Calculated properties

Calculations on a (001)-oriented surface of ordered Sn₀.₅Ge₀.₅ (Pmma, #51) (H-passivated thin film, t = 6.3 Å) with DFT (PBE) yield a distance between the film's outermost nuclei other than H of 4.388 Å and a shortest distance between two atoms other than H of 2.578 Å.